Calculated properties

compound & symmetry & system & functional & bulk modulus B [GPa] \\
\hline
W$_3$MoSi$_8$ & P2/m, #10 & - & PET-OMAD-S (machine-learned potential) & 212 \\
LuH$_2$ & Fm-3m, #225 & on the lattice of LaH2 & DFT-r2SCAN & 13 \\
NaLaZr$_2$O$_6$ & P4/mmm, #123 & - & DFT-PBE & 157 \\
Ag$_2$AlGaS$_4$ & I-4, #82 & - & DFT-PBEsol & 74 \\